Simulation summary

Formula; Case; Theory; Remark; Result
atomic B adsorbed on Rh(211) precovered with 11.2 B per nm²; 1.78 nm² cell; rev-vdW-DF2; this method missed its lab check on clean surfaces; formation energy (against BH3(g) and H2(g)) -1.28 eV
Ir(CH2CH)(C2H4)/Ir(100) adsorption system; -; r2SCAN+rVV10//rev-vdW-DF2; the same calculation in rev-vdW-DF2 missed its lab check; formation energy (against Ir(s), CH4(g) and H2(g)) 2.51 eV